zinc blende GaAs, gallium antisite on the arsenic site, charge -1, spin 1/2, about C3v symmetry, nucleus: As with 4 Ga at 2.45 to 2.46 Å, 8.09 Å from the atom with the most spin, mean of 3 alike | r2SCAN on HSE06 geometries (remark: the isotropic part lacks core polarization; in a test radical the isotropic part was over 25% off the all-electron value) | A_iso(⁷⁵As): 15.3 MHz | ⁷⁵As anisotropic hyperfine constant b (A∥ = a + 2b): 6.18 MHz